Simulation summary

Task: estimate the RPBE//rev-vdW-DF2 result for B2 adsorbate on the silicon-terminated (111) face of TiSi2 in the C54 structure (remark: the same calculation in rev-vdW-DF2 missed its lab check).
Answer: E_form using BH3 gas and H2 gas as references -1.21 eV

Q: What does RPBE//rev-vdW-DF2 give for the adsorbed Si(CH3)(OC(CF3)(CHC(CF3)(O))) species on the (111) facet of Cu (remark: the same calculation in rev-vdW-DF2 missed its lab check)?
A: The formation energy relative to CH4(g), SiH4(g), H2O(g), HF(g) and H2(g) is 12.89 eV.

Q: What does r2SCAN give for N on O's site in amorphous In-Ga-Zn oxide (In:Ga:Zn = 1:2:1) (at an O site originally bonded to Ga at 1.82 Å, Ga at 1.90 Å, In at 2.20 Å, Fermi level at the conduction band minimum, against ½N2 and ½O2) (remark: a learned potential made the glass; not checked against measurements, and a related check on crystals missed; a single hole may be bound too weakly; one site in one model)?
A: The charged-state formation energy (q = 0) is 4.63 eV.

Q: What does optB88-vdW//rev-vdW-DF2 give for cyclo[C(C(CH2)(CH3))CHCHC(CH2)CHCH] adsorbed on Ru(0001) (remark: the same calculation in rev-vdW-DF2 missed its lab check)?
A: The E_form using CH4 gas and H2 gas as references is 6.73 eV.

Task: estimate the r2SCAN+rVV10//rev-vdW-DF2 result for flake-C13 adsorbed on Mo(110) (flake-C13: three fused rings of six bare carbon atoms, around one that they share) (remark: the same calculation in rev-vdW-DF2 missed its lab check).
Answer: E_form using CH4 gas and H2 gas as references 18.88 eV

Task: estimate the RPBE//rev-vdW-DF2 result for SiH2I adsorbed on Si-terminated PtSi(011) (axes b < a < c) precovered with 3.8 CH2CHCH2 per nm² (1.58 nm² cell) (remark: the same calculation in rev-vdW-DF2 missed its lab check on clean surfaces).
Answer: formation energy taking SiH4(g), HI(g) and H2(g) as reference states -0.48 eV and adsorption energy difference from the bare surface (positive if weaker) 0.75 eV

Task: estimate the RPBE//rev-vdW-DF2 result for CCHCHCHCO_ads on nickel (111) (remark: the same calculation in rev-vdW-DF2 missed its lab check).
Answer: formation energy taking CH4(g), H2O(g) and H2(g) as reference states 7.89 eV

Q: What does DD-PBE0 give for a H2 molecule at an interstitial site in amorphous InGaZnO with an In:Ga:Zn ratio of 10:1:1 (mean over sites beside voids, Fermi level at the conduction band minimum, against H2 gas) (remark: a learned potential made the glass; not checked against measurements)?
A: The formation energy of intact H2 in charge state 0 is 0.27 eV.

Q: What does rev-vdW-DF2 give for the HCO–MoSi2(110) adsorption system (tetragonal substrate, molybdenum/silicon surface termination) (remark: this method missed its lab check)?
A: The formation energy taking CH4(g), H2O(g) and H2(g) as reference states is 0.65 eV.

Task: estimate the HISS result for vacant O site near the boundary between non-crystalline Al2O3 and non-crystalline InGaZnO4 (3.9 Å into the amorphous InGaZnO4 from interface 2, at a site bonded to 3 Ga + 1 Zn, Fermi level at the VBM of amorphous InGaZnO4, against O2 molecules) (remark: one site in one model; not converged with the cell's size; an unsure charge correction; a lower structure may be missing; not checked against measurements).
Answer: ΔHf (q = +2) -3.18 eV

Task: estimate the HSE06 result for N2 as a molecular interstitial in a low-density model of amorphous InGaZnO4 at 4.75 g/cm³ (at a site beside a void where it rests at charge 0 as an N2 molecule, with N bonded to no metal, and N bonded to no metal, Fermi level at the conduction band minimum, against N2 gas) (remark: a learned potential made the glass; not checked against measurements; without dispersion; one site in one model).
Answer: charged-state formation energy (q = 0) -0.11 eV

Task: estimate the RPBE//rev-vdW-DF2 result for c-C(CCH3)CCCHCH on NiSi(111) with mixed Ni/Si termination (remark: the same calculation in rev-vdW-DF2 missed its lab check).
Answer: E_form using CH4 gas and H2 gas as references 9.14 eV

Task: estimate the optB88-vdW//rev-vdW-DF2 result for N atom adsorbed on Ir(111) at a C precoverage of 3.9 nm⁻² (1.03 nm² cell) (remark: the same calculation in rev-vdW-DF2 missed its lab check on clean surfaces; the search may have missed a lower arrangement of the layer).
Answer: E_form using NH3 gas and H2 gas as references 1.05 eV and adsorption energy difference from the bare surface (positive if weaker) 0.54 eV

Q: What does r2SCAN+rVV10//rev-vdW-DF2 give for W(CH3)4 adsorbed on Si-terminated t-WSi2(112) (remark: the same calculation in rev-vdW-DF2 missed its lab check; some starts fell apart, so it may be short-lived)?
A: The formation energy, ΔE_form, using solid W, CH4 gas and H2 gas as references is 3.37 eV.

Task: estimate the rev-vdW-DF2 result for CH3C(C)NH_ads on rhodium (111) (remark: this method missed its lab check).
Answer: formation energy taking CH4(g), NH3(g) and H2(g) as reference states 2.69 eV

Task: estimate the r2SCAN+rVV10//rev-vdW-DF2 result for CHNH_ads on tungsten (110) (remark: the same calculation in rev-vdW-DF2 missed its lab check).
Answer: formation energy taking CH4(g), NH3(g) and H2(g) as reference states -0.45 eV